With SOGGA, we obtain for trigonal Bi2Pb2S5 (#164) (P-3m1 ordering, 0% unlike pairs) (remark: doubtful: it includes the strain energy of another functional's geometry) an energy relative to the P-3m1 order with 29% unlike pairs of 133.9 meV/atom.

Calculations on trigonal Ge2Sb2Se5 (#164) (P-3m1 ordering, 14% unlike pairs) with DFT (LDA) (remark: doubtful: it includes the strain energy of another functional's geometry) yield an energy relative to the P-3m1 order with 29% unlike pairs of 34.94 meV/atom.